Calculated properties

r2SCAN meta-GGA gives Li on Al's site next to Mg on Al's site in wurtzite AlN (space group P63mc) (in its lowest form at each charge) (remark: the pair may not be bound; not checked against measurements) a (-/2-) double acceptor level above the valence band of 1.14 eV, a pressure coefficient of the (-1/-2) charge transition level with respect to the valence band edge of -1 meV/GPa and a pressure coefficient of EC − ε(-1/-2) of 43 meV/GPa.
HSE06 hybrid DFT predicts that a pair made of a Zn substitutional on Sn and a N substitutional on O in tetragonal rutile tin dioxide (charge +2, spin 1/2, about C1 symmetry, nucleus: Sn with 6 O at 1.99 to 2.26 Å, 3.17 Å from the atom with the most spin) (remark: the isotropic part lacks core polarization) has an isotropic component of the tin-119 hyperfine tensor of -171 MHz and a ¹¹⁹Sn dipolar hyperfine coupling T (A∥ = a_iso + 2T) of -16.4 MHz.
rev-vdW-DF2 gives Al(C2H5)3 adsorbed on Al-terminated RuAl(100) precovered with 1.9 chd per nm² (1.61 nm² cell, chd: 1,3-cyclohexadiene) (remark: this method missed its lab check on clean surfaces) an Ead (negative = bound) of -1.70 eV.
r2SCAN meta-GGA predicts that a pair made of interstitial Li and a Mg substitutional on Ga in zinc blende gallium arsenide (charge 0, C2v symmetry, local vibrational mode: the 5th highest of 6, shared by the defect's Mg and Li) has a proportion of the vibrational mode's kinetic energy localised on the magnesium of the defect of 0.60, a proportion of the vibrational mode's kinetic energy localised on the lithium of the defect of 0.15, a kinetic energy distribution (KED) fraction for the more strongly contributing of 2 As atoms located 2.51 Å from the defect Mg of 0.07, a fraction of the mode's kinetic energy on an As atom 2.51 Å from the defect's Mg (smaller fraction of 2 such atoms) of 0.07, a modal KE fraction (As neighbour, 2.49 Å from defect Li) of 0.03 and a modal KE fraction (As neighbour, 2.48 Å from defect Li) of 0.03.
transition-state theory on r2SCAN+rVV10 gives the reaction La-O + H2 → La-H + H-O of one molecule with one La-O bond in amorphous LaAlO3 (at one 2.5 Å bond picked as typical, with the attacked La bonded to 8 O, and the leaving O to 1 Al and 3 La at angles of 92°, 98° and 104° to the bond) (remark: not checked against measurements; a learned potential made the glass; other bonds change too; may be several orders of magnitude too high; the search is unsure in glasses with a metal; leaves out any barrier to the bond's final parting; includes a lasting rearrangement of the glass; no tunnelling or back reaction) a decadic logarithm of the rate in s⁻¹, normalised per bond, with the dissolved molecules in equilibrium with 1 bar of gas at 25 °C of -25.4.
r2SCAN with semicore states predicts that an O atom (bonded to 3 In and 1 Zn at 2.11 to 2.20 Å) in amorphous indium-zinc oxide (5:1 In:Zn) (defect-free, quenched sample 4) (remark: such values missed their lab check; a learned potential made the glass) has an electric quadrupole coupling constant C_Q of the O-17 nucleus of 2.20 MHz.
r2SCAN-D4//ωB97X-D3(BJ) predicts that the gas-phase abstraction ZrF4 + GeH3 → ZrF3 + GeH3F (remark: the same calculation in ωB97M-V missed its lab check on activation energies; the saddle lies below the separated products) has a ΔH‡(298 K) relative to separated reactants on the doublet surface of 78.9 kJ mol⁻¹.
PW6B95-D3(BJ)//ωB97X-D3(BJ) gives gas-phase CH4 activation by MoI4 through oxidative addition to yield MoH(CH3)I4 (remark: the same calculation in ωB97M-V missed its lab check on transition metals' reaction enthalpies) a ΔrH(298 K) of 195.6 kJ mol⁻¹.
DD-r2SCAN predicts that a pair made of a C substitutional and a Bi substitutional in silicon-I (net spin 0 μB at charge +1 and 1 μB at charge 0) (remark: such values missed their lab check) has a luminescence band width at 0 K for capture of an electron by the defect with charge +1 of 0.13 eV and a PL FWHM (0 K, hole capture, initial charge 0) of 0.23 eV.
r2SCAN meta-GGA gives a pair made of an O vacancy and an O vacancy in sapphire (aluminum oxide) (net spin 1 μB at charge -1 and 0 μB at charge -2) (remark: this method missed its lab check) a (-/2-) double acceptor level above the valence band of 6.79 eV and a (-/2-) double acceptor level below the conduction band of 0.36 eV.
LAK on r2SCAN geometries gives β-Ga2O3 (C2/m) containing As_Ga defects at 6.3×10²⁰ cm⁻³ (1.67% of all Ga sites) (periodic array of neutral dopants, site beside 6 O, at the undoped r2SCAN lattice, site symmetry m, no spin-orbit coupling) (remark: not checked against measurements; another form is close in energy, and other methods may prefer it) a shift caused by doping in the lowest of the levels split from the top of the valence band of -0.119 eV, a lowest-sublevel spectral weight of the split valence band edge Ev of 10 %, a valence band edge shift due to doping (second split component from the bottom) of -0.004 eV and a spectral weight of the second-lowest VBM-derived level of 87 %.
HSE06 hybrid DFT gives an N vacancy with added F near the interface of Si3N4 on Si(001) (3.7 Å into the amorphous Si3N4 from interface 1) (remark: one site in one model) a net spin magnetic moment in charge state 0 of 0.00 μB, a nearest-neighbor distance of the F atom, to Si, charge state 0 of 1.603 Å and an IAO partial charge on F (charge state 0) of -0.52 e.
r2SCAN meta-GGA predicts that substitutional N on the O site in amorphous Ga-Zn-O (Ga:Zn = 1:1) (at an O site originally bonded to Ga at 1.85 Å, Ga at 1.89 Å, Zn at 1.97 Å) (remark: a learned potential made the glass; not checked against measurements, and a related check on crystals missed; one site in one model; includes a lasting rearrangement of the glass) has a (+/-) transition level above the valence band of 0.18 eV.
RPBE gives Ag solute at the bcc Mo Σ13 (431)[-111] STGB (0.99 solute atoms per nm²) (remark: the same calculation in r2SCAN missed its lab check) an E_seg at the most stable site (reference: most stable site in bulk Mo, negative = bound) of -0.73 eV.
RPBE-D3//r2SCAN+rVV10 gives CF2 on α-cristobalite SiO2 (101) with 4.9 NH2 per square nanometre (coverage 0.61 per nm², reacted: CH2NF2 (with NH2 from the surface, on Si)) (remark: not checked against measurements; the surface is metastable, as it has a lower form; other products may be lower) an adsorption energy of the reacted state relative to the gas-phase molecule (negative if exothermic) of -1.81 eV.
transition-state theory on r2SCAN+rVV10 gives a single Co adatom on one layer of pseudomorphic Cu on Ir(111) (remark: not checked against measurements; the added element's arrangement is assumed; the prefactor is assumed, and may be tenfold off) a per-path rate constant for adatom exchange with a surface atom at 25 °C of 17000 s⁻¹, a per-path rate constant for adatom exchange with a surface atom at 100 °C of 750000 s⁻¹, a per-path rate constant for adatom exchange with a surface atom at 250 °C of 5.6e+07 s⁻¹ and a per-path rate constant for adatom exchange with a surface atom at 400 °C of 6.1e+08 s⁻¹.